First-principles data

Task: estimate the vdW-DF2 result for the (0 1 0) face of orthorhombic CoCuInBi intermetallic (space group Pmc2_1) (16.4 Å slab).
Answer: density of states within about 0.2 eV of the Fermi energy 0.786 states/eV per atom

Task: estimate the HSE06 result for the (1 0 0) face of monoclinic Pt4CuGa intermetallic (space group C2/m) (5.5 Å slab).
Answer: density of states within about 0.2 eV of the Fermi energy 0.389 states/eV per atom

Task: estimate the rev-vdW-DF2 result for orthorhombic Mg3PdCu intermetallic (space group Cmcm).
Answer: density of states within about 0.2 eV of the Fermi energy 0.339 states/eV per atom

Task: estimate the HSEsol result for the cubic nickel arsenide Ni2As(1 1 1) surface (space group Fm-3m) (9.3 Å slab).
Answer: density of states within about 0.2 eV of the Fermi energy 0.612 states/eV per atom

Q: What does HSE06 give for the (010) surface of Rh4NiZn (space group C2/m) (15.7 Å film)?
A: The density of states within about 0.2 eV of the Fermi energy is 0.821 states/eV per atom.

Q: What does r2SCAN give for the (110) surface of RuB2 (space group Pmmn) (7.3 Å film)?
A: The density of states within about 0.2 eV of the Fermi energy is 0.328 states/eV per atom.

Task: estimate the MGGAC result for the (1 0 0) face of tetragonal MgAgCu2 intermetallic (space group I-4m2) (7.7 Å slab) (remark: doubtful).
Answer: density of states within about 0.2 eV of the Fermi energy 0.305 states/eV per atom

Task: estimate the LDA result for the (1 1 0) face of tetragonal Ta4Ru5Zn intermetallic (space group P4/mmm) (4.5 Å slab) (remark: doubtful).
Answer: density of states within about 0.2 eV of the Fermi energy 0.729 states/eV per atom